Computed values

Compound, Case, Theory, Remark, Shortest P-In bond distance [Å], Longest P-In bond distance [Å], P–In bond length to the adsorbate [Å]
clean InP(110), "surface P atom (bonded to 3 In, and to In of the adsorbate; 0.1 Å below the adsorbate-free surface's top heavy atom) beside reacted InMe3 (split into C2H6In (on In and P) and CH3 (on P)), θ = 0.68 nm⁻²", r2SCAN+rVV10, other products may be lower, 2.51, 2.59, 2.78